DFT results

ErTi₂Ga₄ (I4/mmm) was studied in r²SCAN (remark: without LO-TO splitting), where its ω_max(Γ) equals 284 1/cm.